First-principles data

When La$_{2}$MnAuN (P4/mmm) is calculated with SevenNet-0 (machine-learned potential), the G$_{VRH}$ is 22.90 GPa, the Young's modulus E in the Hill approximation is 61.67 GPa, the c$_{11}$ is 122.0 GPa, the c$_{12}$ is 47.37 GPa, the c$_{13}$ is 39.56 GPa and the c$_{33}$ is 106.8 GPa.
We ran r2SCAN+SOC on a neutral Ta vacancy (site 2 of 2) in MgTa3B8 (P6/mmm) (48-atom cell) and found that its density of electronic states g(E) within roughly 0.4 eV on either side of the Fermi level is 0.229 states/eV per atom.
We ran LDA on the Ag$_{3}$In(100) surface (I4/mmm) (6.2 Å thick layer) (remark: doubtful: it includes the strain energy of another functional's geometry) and found that its surface energy per unit area is 1.16 J m⁻².
When Al1 Ga1 Se4 Sr1(100) (P4/nbm, #125) (d_slab = 7.7 Å) is calculated with HISS, the EA is 3.27 eV.
We ran PBEsol on the B$_{2}$NP(11$\bar{2}$0) surface (R3m) (5.8 Å thick layer) and found that its EA is 4.35 eV.
When a neutral Ca vacancy (14-fold site) in Ca3Mg7Ag4 (C2/m) (42-atom cell) is calculated with HSE06, the density of electronic states g(E) within roughly 0.4 eV on either side of the Fermi level is 0.444 states/eV per atom.
When Bi$_{\mathrm{Sn}}$ (6-fold site) in CuMn$_{2}$Sn$_{2}$ (P2/c) (1 of 12 replaced) is calculated with r2SCAN, the unit cell dimension a is 4.356 Å, the unit cell dimension b is 7.649 Å, the unit cell dimension c is 5.405 Å, the average distance from the dopant site to its 6 nearest neighbors is 2.786 Å and the ΔV$_{atom}$/V$_{atom}$ is 1.372 %.
We ran HSE06+D3(BJ) on S$_{\mathrm{O}}$ in UO$_{2}$F$_{2}$ (uranium difluoride dioxide) (R$\bar{3}$m) (1 of 14 replaced) and found that its calculated largest spacing between adjacent energy levels near the Fermi level is 3.642 eV and its calculated energy of the lowest unoccupied state relative to the highest occupied state is 3.642 eV.